Y2HfIr3 (space group P4/mmm) by MS0 -> calculated band gap 0.00 eV
Ba3SrGe2O6 (space group P-3m1), +2% biaxial strain in the (10-10) plane by HSE -> calculated band gap 2.99 eV
4H-silicon carbide by evGW@r2SCAN -> calculated band gap 3.45 eV; vs measured: band gap = 3.23 eV (4H, indirect)
ZrMo2SiC4 (space group P3m1) by r2SCAN+SOC -> calculated band gap 0.00 eV
In3AlP2Sb2 (space group Amm2), +1% uniaxial strain along [100] by SCAN -> calculated band gap 0.16 eV
Cd4Sn2S3Se3 (space group Cm) by LDA -> calculated band gap 0.00 eV
BiSbOS2 (space group Cmc21) by HSE -> calculated band gap 1.52 eV
K2AlH5 (space group P4/mmm) by r²SCAN -> calculated band gap 2.74 eV